First-principles data

the (010) Lu<sub>2</sub>Si<sub>2</sub>O<sub>7</sub> surface (P2<sub>1</sub>/c) (10.6 Å film) was studied in PBEsol+D3 (remark: doubtful: it includes the strain energy of another functional's geometry), where its surface formation energy equals 1.5 J/m2. Within r2SCAN+D3(BJ), PbMn<sub>2</sub>Br<sub>6</sub> (C2/m) is found to have a calculated energy gap of 2.9 eV. the (11-20) ordered CdS<sub>0.5</sub>Se<sub>0.5</sub> surface (P3m1) (6.3 Å film) was studied in PET-OMAD-S (machine-learned potential), where its surface formation energy equals 0.4 J/m2. Neutral Co on the Ru site in ordered Ta<sub>0.5</sub>Nb<sub>0.5</sub>Ru<sub>2</sub>Co (P4/mmm) (32-atom cell, from the pure elements) was studied in HSE06 (remark: doubtful: it includes the strain energy of another functional's geometry), where its formation energy equals 0.9 eV. Within GGA-PBEsol, NiZn<sub>13</sub> (C2/m) is found to have a volume of 14 Å³ per atom. the (110) YAgCuIn surface (F-43m) (7.1 Å film) was studied in mTASK, where its E<sub>vac</sub> − E<sub>F</sub> equals 3.3 eV. Ti<sub>6</sub>VMoC<sub>4</sub> (R3m) was studied in r²SCAN, where its unit-cell parameter a equals 6.002 Å and its c lattice constant equals 14.69 Å. A neutral Re-on-Se antisite defect in triclinic ordered ReSe₀.₅Te₁.₅ (P1̄) (36-atom simulation cell) was studied in r2SCAN+rVV10, where its average nearest-neighbor outward relaxation at the defect site equals -0.023 Å and its maximum displacement of a host atom from its unrelaxed position equals 0.102 Å. the (10-10) Hf<sub>3</sub>IrAl<sub>3</sub>Si<sub>2</sub> surface (P-62m) (11.3 Å film) was studied in r²SCAN, where its E<sub>vac</sub> − E<sub>F</sub> equals 3.6 eV. Within r²SCAN, CaPdP (Pmc2<sub>1</sub>) is found to have a bulk modulus B<sub>0</sub> of 89 GPa. A neutral missing Nb atom in TaNbPd (P4/nmm) (24-atom cell) was studied in r2SCAN+SOC, where its D(E) averaged from about 0.4 eV below to about 0.4 eV above E<sub>F</sub> equals 0.733 states/eV per atom. A neutral Nb vacancy (3-fold site) in Zr2Nb2C3 (R3m) (28-atom cell, from the pure elements) was studied in r²SCAN, where its formation energy equals 3.5 eV. Substitutional Ag on the Pb site (site 2 of 3) in Pb<sub>6</sub>CdTe<sub>7</sub> (I4/mmm) (1 in 12) was studied in HSE06 (remark: doubtful), where its calculated max. energy gap near E<sub>F</sub> equals 0.579 eV, its cell spin magnetic moment equals 0.499 Bohr magnetons and its largest atomic spin magnetic moment equals 0.059 Bohr magnetons. cinnabar-type CdTe (P3121) was studied in r²SCAN, where its unit-cell parameter a equals 4.560 Å and its c lattice constant equals 10.48 Å. A neutral In-on-Sb antisite (site 2 of 2) in In4AsSb3 (I-42m) (32-atom cell, from the pure elements) was studied in HSE06 (remark: doubtful: it includes the strain energy of another functional's geometry), where its formation energy equals 1.8 eV. Within GGA-PBEsol, the (100) Cu<sub>8</sub>GaAl<sub>2</sub> surface (P-1) (10.6 Å film) is found to have a surface formation energy of 1.8 J/m2.